TPSS run on Au₂InAs (space group Pmn2₁) finished: average DOS within approximately ±0.2 eV of the Fermi level = 0.351 states/eV per atom
DFT-PBEsol run on Fe₇PtPd₆ (space group P4/mmm) finished: average DOS within approximately ±0.4 eV of the Fermi level = 0.743 states/eV per atom, DOS spin polarization near EF = -56.57 %, maximum atom-resolved spin moment = 2.901 μ_B
PET-OMAD-S (machine-learned potential) run on Ga₂AlAs₂Sb (space group Imm2) finished: volume = 24.7 Å3/atom
PBE0 run on CaO finished: calculated minimum vertical band gap = 6.827 eV [observed: smallest direct gap = 6.88 eV (NaCl structure, 2 K, at X)]
PBE+D3(BJ) run on AuInCl₄ (space group R3̄m) finished: electron band mass = 0.73 m_e
DFT-PBE run on BaB₆ (space group Pm3̄m) finished: lowest q = 0 optical phonon frequency ν_opt (minus sign if imaginary) = 183.7 1/cm
DFT-PBEsol run on CoNi₃Ge₄ (space group Pm), ε_biax = -3.6% in the (001) plane finished: lattice parameter a = 5.125 Å, cell parameter along the b axis = 3.249 Å, unit cell dimension c = 6.062 Å, theoretical density = 8.647 g/cm^3, average nearest-neighbor distance = 2.299 Å, minimum first-shell coordination distance d_min of Ge = 2.287 Å
PBE+D3(BJ) run on InTaAs₂I₂ (space group Pm), under an applied pressure of 1 GPa finished: volume = 26.4 Å3/atom
PET-OMAD-S (machine-learned potential) run on cubic LaAlO3 (space group Pm-3m), -1% uniaxial strain along [110] finished: lowest q = 0 optical phonon frequency ν_opt (minus sign if imaginary) = 97.50 1/cm
DFT (LDA) run on Zr₂SSe₃, 2D form, lattice parameters set to Sn₂SSe₃ values finished: average nearest-neighbor distance = 2.597 Å, thickness t measured between outermost atomic centres = 3.134 Å, average distance from the Zr site to its 6 nearest neighbors = 2.633 Å
DFT-r2SCAN run on cubic Rb₃Bi (space group Fm3̄m), uniaxial [110] strain of +0.8% finished: strain energy Es = 0.123 meV per atom, longitudinal stress in uniaxial tension (+) or compression (−) = 0.112 GPa
DFT-PBE run on YAlO3 (space group R-3c) (remark: doubtful: it includes the strain energy of another functional's geometry) finished: E_f = -3.26 eV per atom [observed: YAlO3 (perovskite, Pnma): formation enthalpy = -1813.4 kJ/mol (298 K)]